First-principles data

crystal & space group & functional & remark & result \\
\hline
Sb2Ga2O4SeS & I4mm, tetragonal & HSE06 hybrid DFT & - & hole effective mass mh* harmonically averaged over directions 0.609 m_0 \\
In3PAs2 & I-4m2, tetragonal & r2SCAN meta-GGA & - & hole effective mass mh* harmonically averaged over directions 0.071 m_0 \\
CdHgZn6Te7Se & Cm, monoclinic & DFT (PBEsol) & - & hole effective mass mh* harmonically averaged over directions 0.167 m_0; ΔE_mix vs. Cm CdHgZn6Te8 and Cm CdHgZn6Se8 8.831 meV per atom \\
orthorhombic yttrium indium oxide & - & r²SCAN+rVV10 & - & hole effective mass mh* harmonically averaged over directions 1.188 m_0 \\
lutetium carbide (Lu4C3) & I-43d, cubic & DFT (PBEsol) & - & hole effective mass mh* harmonically averaged over directions 0.113 m_0; GH 46.91 GPa; E_VRH 122.3 GPa; elastic modulus C11 176.5 GPa; elastic modulus C12 67.43 GPa; elastic modulus C44 42.42 GPa \\
CsTiSeS2 & P-1, triclinic & r2SCAN meta-GGA & - & hole effective mass mh* harmonically averaged over directions 1.336 m_0 \\
gallium chromium aluminum oxide (Ga2CrAlO6) & R3, rhombohedral & OFR2 & doubtful & hole effective mass mh* harmonically averaged over directions 4.057 m_0 \\
In3GaV4O16 & C2 & mBJ & - & hole effective mass mh* harmonically averaged over directions 1.868 m_0 \\
ZnScAlSnN4 & Pm, monoclinic & WC & - & hole effective mass mh* harmonically averaged over directions 0.436 m_0 \\
Cs2Ga2AsPO & Cm, monoclinic & OFR2 & doubtful & hole effective mass mh* harmonically averaged over directions 0.558 m_0 \\
Li6TaBiO8 & Fmm2 & AM05 & doubtful & hole effective mass mh* harmonically averaged over directions 2.573 m_0 \\
Hf4PdPtNi2Si4 & Pm, monoclinic & LAK & - & hole effective mass mh* harmonically averaged over directions 0.578 m_0; ΔE_mix vs. R3m Hf2PtNiSi2 and R3m Hf2PdNiSi2 0.349 meV per atom \\